Computed values

CaCO3 (Pnma, #62), (010) in-plane biaxial strain of +2% / PBE / electron effective mass m* 1.40 mₑ
tetragonal zircon BiVO4 (I41/amd, #141) / WC / electron effective mass m* 1.18 mₑ
Sc2InAlO6 (R3, #146), (0001) in-plane biaxial strain of +2% / r2SCAN / electron effective mass m* 0.50 mₑ
NaSrIn3P4 (P-43m, #215) / PBEsol / electron effective mass m* 0.05 mₑ
Sr3CdPtO6 (R-3c), on the lattice of Sr3MgPtO6 / PBE / electron effective mass m* 0.40 mₑ
HfSiC2 (P3m1) / LAK / electron effective mass m* 0.69 mₑ
AlB2N2P (Amm2, #38) / r2SCAN+rVV10 / electron effective mass m* 0.39 mₑ
KNaZn2F6 (Fm-3m, #225), +1.5% uniaxial strain parallel to [001] / PW91 / electron effective mass m* 0.46 mₑ